Simulation summary

CoAl (space group Pm-3m), antiphase boundary on (110), with a shift of 1/2[1-11], after sliding sideways from the ideal structure, under 2% compressive biaxial strain in the plane by RPBE on r2SCAN geometries (remark: the same calculation in r2SCAN missed its lab check) -> planar fault energy 962 mJ/m²
InN (space group P63mc), inclusion of four cubically stacked layers on (0001), both faces together by PBEsol on r2SCAN geometries (remark: not checked against measurements) -> planar fault energy 137 mJ/m²
Cd (space group P63/mmc), I3 (T2) stacking fault on (0001) by PBEsol on r2SCAN geometries (remark: not checked against measurements) -> planar fault energy 59.6 mJ/m²
cubic InP (space group F-43m), intrinsic stacking fault (ISF) on (111), using a short periodic cell by HSE06 on r2SCAN geometries (remark: the same calculation in r2SCAN missed its lab check on alloys) -> planar fault energy 16.4 mJ/m²
cubic IrAl (space group Pm-3m), APB on (110), 1/2[1-11] translation, with the structure then moved off ideal parallel to the fault plane by LDA on r2SCAN geometries (remark: the same calculation in r2SCAN missed its lab check) -> planar fault energy 518 mJ/m²
cubic ZnTe (space group F-43m), (111) CTB, rotation twin, +3% strain along the plane normal (tension positive), mechanical work at that constant stress taken into account by HSE06 on r2SCAN geometries (remark: not checked against measurements) -> planar fault energy 6.0 mJ/m²
cubic RuAl (space group Pm-3m), APB on (110), R = 1/2[1-11], after in-plane translation from the ideal configuration, in-plane biaxial strain ε = +2% by PBEsol on r2SCAN geometries (remark: the same calculation in r2SCAN missed its lab check) -> planar fault energy 626 mJ/m²
cubic Pt3Ti (space group Pm-3m), (111) SESF, two neighbouring planes each slipped by 1/3[-1-12] by DFT-r2SCAN (remark: this method missed its lab check) -> planar fault energy -78.2 mJ/m²
cubic Pt (space group Fm-3m), intrinsic stacking fault (ISF) on (111), ε_zz = −3% (z ∥ plane normal), enthalpy at the corresponding fixed σ_zz by DFT-r2SCAN (remark: not checked against measurements) -> planar fault energy 436 mJ/m²
BN (space group F-43m), antiphase boundary on (110), after sliding sideways from the ideal structure, with 10×10²⁰ free electrons per cm³ by LDA on r2SCAN geometries (remark: not checked against measurements) -> planar fault energy 5980 mJ/m²
ZnS (space group F-43m), intrinsic stacking fault on (111), with 10×10²⁰ free electrons per cm³ by HSE06 on r2SCAN geometries (remark: not checked against measurements; the cell has little or no gap) -> planar fault energy 13.5 mJ/m²
hexagonal ZnO (space group P6_3mc), (0001) intrinsic stacking fault with ...ABABCACA... stacking, 3% tensile strain normal to the plane, including the work done against the constant normal stress by PBEsol on r2SCAN geometries (remark: not checked against measurements) -> planar fault energy 41.8 mJ/m²
cubic CdTe (space group F-43m), APB on (110), with in-plane displacement from the ideal configuration, normal strain ε_⊥ = −3%, including work against constant σ_⊥ by LDA on r2SCAN geometries (remark: not checked against measurements) -> planar fault energy 939 mJ/m²
hexagonal AlN (space group P6_3mc), (0001) intrinsic stacking fault with ...ABABCACA... stacking, ε_xx = ε_yy = +2%, with x and y in the plane by DFT-r2SCAN (remark: not checked against measurements) -> planar fault energy 279 mJ/m²
hexagonal GaN (space group P6_3mc), four-layer cubic inclusion on (0001), for the two interfaces together by DFT-r2SCAN (remark: not checked against measurements) -> planar fault energy 107 mJ/m², unrelaxed fault energy 108 mJ/m²
C (space group Fd-3m), inclusion of four hexagonally stacked layers on (111), both faces together by HSE06 on r2SCAN geometries (remark: not checked against measurements) -> planar fault energy 671 mJ/m²